First-principles data

At the optB88-vdW//rev-vdW-DF2 level, I elimination, SiIN(C(CH3)(NCH3))(CH3)* → SiN(C(CH3)(NCH3))(CH3)* + I*, on Ni/Si-terminated NiSi(010) (b < a < c axis convention) (remark: not checked against measurements) shows a ΔE_rxn (species adsorbed separately) of -0.14 eV.
According to PBEsol + Landauer transport, Co at the Σ3 (111)[1-10] symmetric tilt grain boundary (coherent twin) in fcc Rh (substituting for Rh, 3.2 solute atoms per nm²) (remark: the same calculation in r2SCAN missed its lab check on pure metals' clean boundaries; what a magnetic solute adds depends strongly on the functional; may not be converged) has an AR_↑ of 0.389 fΩ m² and a spin-down specific resistance of 0.272 fΩ m².
According to harmonic transition-state theory on RPBE//rev-vdW-DF2, the surface reaction HCl(ads) → Cl(ads) + H(ads) on Ni(111) (remark: the path may rise further; only an estimate, as no saddle converged) has a log10 kb (s⁻¹ per site, unit coverages) at 300 °C of 3.0 and a log10 of the reaction probability per gas-surface collision at 300 °C of -2.2.
At the r²SCAN on r²SCAN+rVV10 geometries level, the reaction Si-N + HBr → Si-Br + H-N of one molecule with one Si-N bond in amorphous SiBCN with 8 at.% H (Si28B24N54C8H10 model) (lowest found in a search over such bonds) (remark: the same calculation in r2SCAN+rVV10 missed its lab check on reaction energies; the glass is a bond-switching model; this glass's gap and easiest reactions may be those of defects) shows a reaction energy ΔE referenced to the isolated molecule and the bare glass, negative if favorable of -0.93 eV.
At the rev-vdW-DF2 level, Hf(cyclo[CCHCHCHCH])(NH) adsorbed on Hf/N-terminated HfN(100) shows a shortest adsorbate-to-substrate Hf–N bond distance of 2.13 Å, a shortest Hf_ads–Hf_surf distance of 3.06 Å, a shortest adsorbate-to-substrate C–Hf bond distance of 2.27 Å, a shortest adsorbate-to-substrate N–Hf bond distance of 2.11 Å, a longest Hf–C bond in the adsorbed species of 2.58 Å and a d_max(C-C) within the adsorbate of 1.45 Å.
According to r2SCAN meta-GGA, an O atom (neighbours Ga at 1.85 Å (which has 4 O), Ga at 1.87 Å (4 O), In at 2.21 Å (5 O); 3.74 Å from the defect) at an O vacancy holding one H (charge +1; as H on metal; the missing O was bonded to 1 In and 2 Ga; nearest metals Ga at 1.8 Å, Ga at 1.9 Å, In at 2.1 Å, Ga at 3.0 Å and Ga at 3.3 Å) in non-crystalline In-Ga oxide of metal composition In:Ga = 1:2 (remark: such values missed their lab check; a learned potential made the glass) has a ¹⁷O NMR quadrupolar coupling parameter C_Q of 4.85 MHz and a ηQ of 0.51.
At the HSE06 hybrid DFT level, a defect pair of a C substitutional on B and a C substitutional on B in cubic BN (charge -1, spin 1/2, about C1 symmetry, nucleus: B with 4 N at 1.47 to 1.58 Å, 2.86 Å from the atom with the most spin) (remark: this charge is never the stable one) shows a ¹¹B nuclear quadrupole coupling eQV_zz/h of -0.89 MHz, a quadrupolar asymmetry parameter ηQ of 0.25, a spin density integrated over the atom's Voronoi cell of 0.007 electrons, a spin-up minus spin-down s occupation in the atom's PAW sphere of -0.002 electrons and a Np↑ − Np↓ in the atom's PAW sphere of -0.002 electrons.
According to r²SCAN molecular dynamics, the recoil ejection of Ga from the surface of bare In0.5Ga0.5As(110) slab (kick 50° from the outward normal at a random open azimuth to the Ga atom, which has 3 Ga-As bonds to the surface and lies 0.84 Å below the highest atom, 1.46 nm² cell at 0 K, one trajectory after a recoil of 11.49 eV) has an outward z-displacement of Ga at time 14.27 fs of 0.51 Å, an outward z-displacement of Ga at time 29.9 fs of 1.04 Å, an outward z-displacement of Ga at time 44.45 fs of 1.50 Å, an outward z-displacement of Ga at time 61.23 fs of 2.01 Å, an outward z-displacement of Ga at time 80.24 fs of 2.55 Å and an outward z-displacement of Ga at time 97.58 fs of 3.03 Å.
According to rev-vdW-DF2, Co on Mo's site beside a vacancy of Se in free-standing monolayer 2H-MoSe2 (remark: not checked against measurements) has an association energy (neutral defects, positive means attraction) of 1.52 eV.
At the RPBE//r²SCAN+rVV10 level, the reaction Ge-H* + SiH3(NiPr2) → Ge-SiH3* + HNiPr2 (ligand exchange on a hydrogen-ended surface) on H-passivated Ge(111), one H per top Ge (1.25 nm² cell) (remark: not checked against measurements; a lower path may exist) shows an activation energy (largest minimum-to-saddle rise) of 0.90 eV, an ETS relative to separated reactants of 1.28 eV, a reverse activation barrier, largest minimum-to-saddle rise of 1.03 eV and a ΔE‡_overall, largest rise from any state to a subsequent one, desorption step included of 1.28 eV.
At the r²SCAN+rVV10 level, the etch step H2O2(g) → H2O (near the surface, with no covalent bond to it) + O (on a further Ge and a further Si), with the surface's Ge-Si parted (the first reaction of H2O2 near the Si-Ge dimer bond of (*GeH)(*Si)2SiH) on Si0.5Ge0.5(100)-(2×1), with one H on each dimer atom (near the site: one Ge that starts bonded to H at 1.54, Si at 2.40, Si at 2.46 and Ge at 2.44 Å, 1.22 nm² cell) (remark: one random arrangement of the alloy) shows a scissile O–O bond length in the transition-state geometry of 1.71 Å and a TS imaginary frequency (lower bound) of 370 cm-1.
According to r2SCAN meta-GGA, a defect pair of a Ge substitutional on Si and a Si vacancy in alpha-quartz SiO2 (in its lowest form at each charge) (remark: depends on the cell's size; not checked against measurements) has a relaxation volume of the defect with charge 0 of -2.9 Å3, a slope of the defect formation energy versus biaxial strain in the (001) plane (tensile positive) for charge state 0 of -100 meV/%, a strain derivative of the defect formation energy for uniaxial stress along [100] (tensile strain positive), charge state 0, minimum over defect orientations of -89 meV/% and a rate of change of the formation energy with uniaxial-stress tensile strain along [100], q = 0, highest value over orientations of 29 meV/%.
According to r2SCAN meta-GGA, a freestanding 1.09 nm (0001) film of TaSi2 (space group #180) (5 atomic layers, 300 K, current along [11-20], by projection on atomic spheres) has a proportion of the total ballistic conductance G_bal on the Ta and Si atoms of plane 1 from the top of 32.1 %, a proportion of the total ballistic conductance G_bal on the Ta and Si atoms of plane 2 from the top of 15.4 %, a proportion of the total ballistic conductance G_bal on the Ta and Si atoms of plane 3 from the top of 11.0 %, a proportion of the total ballistic conductance G_bal on the Ta and Si atoms of plane 4 from the top of 12.2 % and a proportion of the total ballistic conductance G_bal on the Ta and Si atoms of plane 5 from the top of 29.4 %.
According to r²SCAN+rVV10, the band of the antisymmetric deformation of GeH3 bonded to Ge (2 modes per cell) at the reacting site after the step Ge2H6(g) → Ge2H5* + H* (at the two atoms of one dimer (bare Si and bare Si)) on otherwise hydrogen-saturated 2×1 silicon (001) surface (2.4 nm² cell) (remark: the product may have lower forms) has an intensity-weighted mean harmonic frequency of 880 cm-1 and a vibrational wavenumber in the harmonic approximation with hydrogen exchanged for deuterium of 625 cm-1.
According to r²SCAN+rVV10//rev-vdW-DF2, Ni-terminated δ-Ni2Si(100) (axes b < a < c) precovered with 13.4 Si per nm² with adsorbed atomic I (1.05 nm² cell) (remark: the same calculation in rev-vdW-DF2 missed its lab check on clean surfaces; the surface itself rearranges) has an adsorbate binding energy (negative = attractive) of -3.07 eV and a coverage-induced change in adsorption energy from the clean surface (positive if weaker) of 0.17 eV.
At the LAK on r²SCAN geometries level, an O atom (bonded to 3 In and 1 Ga; 2.85 Å from the defect) at an O vacancy holding one H (charge +1; as H on metal; the missing O was bonded to 3 In; nearest metals In at 2.2 Å, In at 2.5 Å, In at 2.6 Å, In at 2.8 Å and Ga at 3.0 Å) in non-crystalline In-Ga oxide of metal composition In:Ga = 3:1 (remark: such values missed their lab check; a learned potential made the glass) shows a ¹⁷O NMR quadrupolar coupling parameter C_Q of -1.74 MHz.
According to r²SCAN ΔSCF on r²SCAN+rVV10 geometries, a surface Ta atom (bonded to 10 Ta, and to C and O of the adsorbate; 0.1 Å above the adsorbate-free surface's top heavy atom) beside intact adsorbed acetic acid on clean Ta(110) surface (coverage 0.81 per nm²) (remark: at best metastable, as a reacted form is lower) has a binding energy of the Ta 4f7/2 photoemission line (zero at the Fermi level, calibrated using one measured line) of 22.17 eV, a Ta 4f7/2 CLS relative to the substrate component of 0.61 eV, a Ta 4f7/2 BE shift from the substrate line (initial-state part only) of 0.67 eV and a Ta 4f7/2 final-state shift vs. the substrate line of -0.06 eV.
At the HSE06 on r²SCAN geometries level, an In atom (bonded to 5 O and 1 H; to 6 O without the defect; 2.20 Å from the defect) at an O vacancy holding one H (charge -1; as H on metal; the missing O was bonded to 2 In, 1 Ga and 1 Zn; nearest metals Zn at 1.8 Å, Ga at 2.0 Å, In at 2.2 Å, In at 2.6 Å and In at 3.3 Å) in amorphous multicomponent oxide with In, Ga and Zn cations in a mole ratio of 3:2:1 (remark: such values missed their lab check, which had only other elements; a learned potential made the glass; it may ionize in a larger cell; metals trap two of the electrons, and in HSE06 such forms are almost never as stable as charge +1; includes a lasting rearrangement of the glass) shows a ¹¹⁵In nuclear quadrupole coupling constant (C_Q) of 260 MHz.
According to ωB97M-V/SMD//B3LYP-D4, the second transition state of Si-O bond rupture in the wet etching of SiO2 by aqueous OH⁻ (cluster model Si(OH)2F-OSiH3) (4 further explicit waters, etchant at 1 mol/L, associative path; at this point: Si-O breaks) has a Si–O(leaving group) Wiberg bond index of 0.19, an intrinsic atomic orbital (IAO) charge on the Si center of 1.95 e and an IAO charge on the leaving O of -1.05 e.
At the PBEsol at r²SCAN's lattice level, interstitial H in zinc-blende GaP (space group F-43m) (charge +1, C3v symmetry, local vibrational mode: the highest of 4, mainly a stretch of P-H) (remark: rough, as the stretch pulls hard on its neighbours) shows a harmonic vibrational frequency (64-site supercell, single k-point) of 2297 cm-1.
According to ωB97M-V//r²SCAN+rVV10, NF3 on hydroxylated bixbyite In2O3(111) with 3.4 bridging OH per nm² (coverage 0.56 per nm², reacted: split into NO (with O from the surface, on O) and 3 × F (on In), 3 F-N bonds opened) (remark: not checked against measurements; other products may be lower) has an energy change on reactive adsorption of the gas-phase molecule (negative if exothermic) of -5.54 eV.
At the r2SCAN meta-GGA level, a Sc substitutional on Dy in C-type Dy2O3 (on the 8a site with 6 O neighbours at a mean 2.28 Å) shows a QTAIM charge of the Sc atom with the defect in the 0 charge state of 2.12 e.
According to r²SCAN with HSE06 band edges, a Ca substitutional on Ga in ordered Ga0.75Al0.25P (space group #215) (an ordered alloy, in the growth that favours it most, with chemical potentials relative to the elements of -2.4 eV for Ca and -0.81 eV for Ga) (remark: not converged with the cell's size; not checked against measurements) has a formation energy at the VBM for charge state 0 of 2.97 eV, a formation energy at the VBM for charge state -1 of 3.34 eV and an energy of defect formation with the Fermi level at the gap centre of 2.20 eV.
According to transition-state theory with Eckart tunneling on PBE0-D3(BJ)//ωB97X-D3(BJ), the vapor-phase conversion of TaH2(CH3O)3 and AlH3 into TaH3(CH3O)2 and AlH2(CH3O) by exchange of ligands (remark: not checked against measurements; in ωB97M-V at 300 °C it's limited by collisions, so only an upper bound; overstated, as the saddle lies below the reactants; the pair may be trapped as a complex) has a log₁₀ of the rate coefficient in cm³ molecule⁻¹ s⁻¹ at 100 °C in the high-pressure limit of -9.6, a log₁₀ of the rate coefficient in cm³ molecule⁻¹ s⁻¹ at 200 °C in the high-pressure limit of -9.4, a log₁₀ of the rate coefficient in cm³ molecule⁻¹ s⁻¹ at 300 °C in the high-pressure limit of -9.4 and a log₁₀ of the rate coefficient in cm³ molecule⁻¹ s⁻¹ at 400 °C in the high-pressure limit of -9.3.